First-principles data

Calculations on breakdown of CHCCHCO already adsorbed on rhodium (111) into CHCCH* and CO* with rev-vdW-DF2 yield a breaking C–C bond length in the transition state of 1.77 Å, a magnitude of the TS imaginary frequency with the slab atoms held fixed of 443 cm^-1, a net charge on the adsorbate at the saddle point (Bader partitioning) of -0.44 e and a ZPE correction to the forward barrier of -0.05 eV.
With rev-vdW-DF2, we obtain for breakdown of CH$_{3}$CCHCC already adsorbed on molybdenum (321) into CH$_{3}$CCH* and C2* (remark: the barrier may be far too high, as the path may not begin at the reactant's lowest pose) a breaking C–C bond length in the transition state of 1.88 Å, a magnitude of the TS imaginary frequency with the slab atoms held fixed of 332 cm^-1, a net charge on the adsorbate at the saddle point (Bader partitioning) of -2.44 e and a ZPE correction to the forward barrier of -0.09 eV.
Calculations on breakdown of CHC already adsorbed on Si-terminated NbSi$_{2}$(10-12) into CH* and adsorbed C with rev-vdW-DF2 yield a breaking C–C bond length in the transition state of 2.00 Å, a magnitude of the TS imaginary frequency with the slab atoms held fixed of 347 cm^-1, a net charge on the adsorbate at the saddle point (Bader partitioning) of -2.72 e and a ZPE correction to the forward barrier of -0.09 eV.
With rev-vdW-DF2, we obtain for the reaction star-C4* → CCC* + C* on Ir(211) (star-C4: three bare carbon atoms around a fourth) a breaking C–C bond length in the transition state of 2.06 Å, a magnitude of the TS imaginary frequency with the slab atoms held fixed of 303 cm^-1, a net charge on the adsorbate at the saddle point (Bader partitioning) of -1.13 e and a ZPE correction to the forward barrier of -0.10 eV.
Calculations on the reaction CH2CH* → CH2* + CH* on Si/Ti-terminated C54-TiSi2(131) (axes a < b < c) with rev-vdW-DF2 yield a breaking C–C bond length in the transition state of 2.02 Å, a magnitude of the TS imaginary frequency with the slab atoms held fixed of 427 cm^-1, a net charge on the adsorbate at the saddle point (Bader partitioning) of -2.00 e and a ZPE correction to the forward barrier of -0.07 eV.
Calculations on the reaction CHCC* → CH* + C2* on Ru(10-15) with rev-vdW-DF2 yield a breaking C–C bond length in the transition state of 2.01 Å, a magnitude of the TS imaginary frequency with the slab atoms held fixed of 70 cm^-1, a net charge on the adsorbate at the saddle point (Bader partitioning) of -1.20 e and a ZPE correction to the forward barrier of -0.06 eV.
With rev-vdW-DF2, we obtain for the reaction CHCC* → CH* + C2* on Si-terminated IrSi(011) (axes b < a < c) a breaking C–C bond length in the transition state of 1.96 Å, a magnitude of the TS imaginary frequency with the slab atoms held fixed of 414 cm^-1, a net charge on the adsorbate at the saddle point (Bader partitioning) of -1.82 e and a ZPE correction to the forward barrier of -0.04 eV.
With rev-vdW-DF2, we obtain for the reaction CHCHCH* → C2H2* + CH* on Si-terminated TaSi2(10-12) (remark: the surface itself rearranges) a breaking C–C bond length in the transition state of 2.00 Å, a magnitude of the TS imaginary frequency with the slab atoms held fixed of 259 cm^-1, a net charge on the adsorbate at the saddle point (Bader partitioning) of -2.76 e and a ZPE correction to the forward barrier of -0.10 eV.
Calculations on the elementary step CH$_{2}$CH* + * → CH$_{2}$* + CH* on Si-terminated CoSi$_{2}$(111) with rev-vdW-DF2 yield a breaking C–C bond length in the transition state of 2.35 Å, a magnitude of the TS imaginary frequency with the slab atoms held fixed of 260 cm^-1, a net charge on the adsorbate at the saddle point (Bader partitioning) of -1.74 e and a ZPE correction to the forward barrier of -0.09 eV.
Calculations on splitting of chemisorbed or physisorbed CHCCHCHC into CCHCHC* + CH* on aluminum-terminated θ-CuAl$_{2}$(001) with rev-vdW-DF2 (remark: the surface itself rearranges) yield a breaking C–C bond length in the transition state of 2.10 Å, a magnitude of the TS imaginary frequency with the slab atoms held fixed of 338 cm^-1, a net charge on the adsorbate at the saddle point (Bader partitioning) of -4.76 e and a ZPE correction to the forward barrier of -0.09 eV.
With rev-vdW-DF2, we obtain for breakdown of CHCCHCHC already adsorbed on nickel (111) into CCHCHC* and CH* a breaking C–C bond length in the transition state of 1.93 Å, a magnitude of the TS imaginary frequency with the slab atoms held fixed of 466 cm^-1, a net charge on the adsorbate at the saddle point (Bader partitioning) of -1.16 e and a ZPE correction to the forward barrier of -0.06 eV.
With rev-vdW-DF2, we obtain for the ring-opening step cyclo[CCCH$_{2}$CCCHCHCH]* → CH$_{2}$CCCHCHCHCC* on Al/Ir-terminated IrAl(110) (remark: the barrier may be too low, as DFT didn't follow the whole path) a breaking C–C bond length in the transition state of 2.58 Å, a magnitude of the TS imaginary frequency with the slab atoms held fixed of 148 cm^-1, a net charge on the adsorbate at the saddle point (Bader partitioning) of -2.08 e and a ZPE correction to the forward barrier of -0.10 eV.
With rev-vdW-DF2, we obtain for the reaction CHC* → CH* + C* on Si-terminated hexagonal MoSi2(10-11) a breaking C–C bond length in the transition state of 1.89 Å, a magnitude of the TS imaginary frequency with the slab atoms held fixed of 431 cm^-1, a net charge on the adsorbate at the saddle point (Bader partitioning) of -2.90 e and a ZPE correction to the forward barrier of -0.09 eV.
With rev-vdW-DF2, we obtain for breakdown of CCCCC already adsorbed on Al/Sc-terminated Al$_{3}$Sc(111) into CCC* and C2* (remark: the surface itself rearranges) a breaking C–C bond length in the transition state of 1.97 Å, a magnitude of the TS imaginary frequency with the slab atoms held fixed of 417 cm^-1, a net charge on the adsorbate at the saddle point (Bader partitioning) of -4.88 e and a ZPE correction to the forward barrier of -0.06 eV.
Calculations on breakdown of CHCCH already adsorbed on tungsten (110) into CHC* and CH* with rev-vdW-DF2 yield a breaking C–C bond length in the transition state of 1.91 Å, a magnitude of the TS imaginary frequency with the slab atoms held fixed of 412 cm^-1, a net charge on the adsorbate at the saddle point (Bader partitioning) of -2.02 e and a ZPE correction to the forward barrier of -0.05 eV.
Calculations on the cleavage of adsorbed CCHCHC into CHCHC* and C* at the γ-TiAl(110) surface terminated by Al atoms with rev-vdW-DF2 yield a breaking C–C bond length in the transition state of 2.21 Å, a magnitude of the TS imaginary frequency with the slab atoms held fixed of 388 cm^-1, a net charge on the adsorbate at the saddle point (Bader partitioning) of -4.31 e and a ZPE correction to the forward barrier of -0.06 eV.
With rev-vdW-DF2, we obtain for the reaction C2H4* → 2 CH2* on Sc/Si-terminated ScSi(010) (axes c < a < b) (remark: the program warned about an electronic state) a breaking C–C bond length in the transition state of 2.39 Å, a magnitude of the TS imaginary frequency with the slab atoms held fixed of 373 cm^-1, a net charge on the adsorbate at the saddle point (Bader partitioning) of -1.60 e and a ZPE correction to the forward barrier of -0.12 eV.
Calculations on the reaction star-C4* → CCC* + C* on Al/Rh-terminated RhAl(110) (star-C4: three bare carbon atoms around a fourth) with rev-vdW-DF2 yield a breaking C–C bond length in the transition state of 2.17 Å, a magnitude of the TS imaginary frequency with the slab atoms held fixed of 349 cm^-1, a net charge on the adsorbate at the saddle point (Bader partitioning) of -2.10 e and a ZPE correction to the forward barrier of -0.05 eV.
Calculations on the reaction CH3C* → CH3* + C* on Si-terminated MnP-type RhSi(011) (axes b < a < c) with rev-vdW-DF2 yield a breaking C–C bond length in the transition state of 2.08 Å, a magnitude of the TS imaginary frequency with the slab atoms held fixed of 409 cm^-1, a net charge on the adsorbate at the saddle point (Bader partitioning) of -1.58 e and a ZPE correction to the forward barrier of -0.08 eV.
Calculations on the reaction C2H6* → 2 CH3* on Ni-terminated δ-Ni2Si(100) (axes b < a < c) with rev-vdW-DF2 yield a breaking C–C bond length in the transition state of 1.99 Å, a magnitude of the TS imaginary frequency with the slab atoms held fixed of 483 cm^-1, a net charge on the adsorbate at the saddle point (Bader partitioning) of -0.11 e and a ZPE correction to the forward barrier of -0.13 eV.
Calculations on the reaction CHCHCC* → CHCC* + CH* on Cu(111) with rev-vdW-DF2 yield a breaking C–C bond length in the transition state of 2.36 Å, a magnitude of the TS imaginary frequency with the slab atoms held fixed of 133 cm^-1, a net charge on the adsorbate at the saddle point (Bader partitioning) of -1.25 e and a ZPE correction to the forward barrier of -0.09 eV.
Calculations on the dissociation of adsorbed CHCHCHCHC to adsorbed CHCHCHC and CH on Si-terminated TiSi(210) (lattice constants b < c < a) with rev-vdW-DF2 (remark: the barrier may be too low, as DFT didn't follow the whole path) yield a breaking C–C bond length in the transition state of 2.21 Å, a magnitude of the TS imaginary frequency with the slab atoms held fixed of 254 cm^-1, a net charge on the adsorbate at the saddle point (Bader partitioning) of -3.19 e and a ZPE correction to the forward barrier of -0.10 eV.
Calculations on the reaction CHCHC* → C2H2* + C* on Mo/N-terminated β-Mo2N(001) with rev-vdW-DF2 (remark: the surface itself rearranges) yield a breaking C–C bond length in the transition state of 1.83 Å, a magnitude of the TS imaginary frequency with the slab atoms held fixed of 351 cm^-1, a net charge on the adsorbate at the saddle point (Bader partitioning) of -1.24 e and a ZPE correction to the forward barrier of -0.07 eV.
With rev-vdW-DF2, we obtain for the elementary step CCCCC* + * → CCC* + C2* on Al-terminated Al$_{3}$Ti(110) a breaking C–C bond length in the transition state of 2.15 Å, a magnitude of the TS imaginary frequency with the slab atoms held fixed of 474 cm^-1 and a ZPE correction to the forward barrier of -0.06 eV.
With rev-vdW-DF2, we obtain for the elementary step CH$_{2}$C(C)CH* + * → CH$_{2}$CC* + CH* on Al-terminated RuAl(100) a breaking C–C bond length in the transition state of 2.18 Å, a magnitude of the TS imaginary frequency with the slab atoms held fixed of 360 cm^-1, a net charge on the adsorbate at the saddle point (Bader partitioning) of -3.35 e and a ZPE correction to the forward barrier of -0.12 eV.
With rev-vdW-DF2, we obtain for the elementary step CH$_{2}$CH* + * → CH$_{2}$* + CH* on Si-terminated Mo$_{3}$Si(110) a breaking C–C bond length in the transition state of 2.06 Å, a magnitude of the TS imaginary frequency with the slab atoms held fixed of 461 cm^-1, a net charge on the adsorbate at the saddle point (Bader partitioning) of -1.75 e and a ZPE correction to the forward barrier of -0.11 eV.
Calculations on breakdown of CH$_{3}$CCCCH$_{3}$ already adsorbed on Al/Ni-terminated NiAl(110) into CH$_{3}$CC* and CH$_{3}$C* with rev-vdW-DF2 yield a breaking C–C bond length in the transition state of 2.16 Å, a magnitude of the TS imaginary frequency with the slab atoms held fixed of 226 cm^-1, a net charge on the adsorbate at the saddle point (Bader partitioning) of -2.18 e and a ZPE correction to the forward barrier of -0.07 eV.
Calculations on the reaction chain-C6* → CCCCC* + C* on Ni/Si-terminated NiSi(111) (chain-C6: a chain of bare carbon atoms) with rev-vdW-DF2 yield a breaking C–C bond length in the transition state of 2.47 Å, a magnitude of the TS imaginary frequency with the slab atoms held fixed of 190 cm^-1, a net charge on the adsorbate at the saddle point (Bader partitioning) of -3.85 e and a ZPE correction to the forward barrier of -0.11 eV.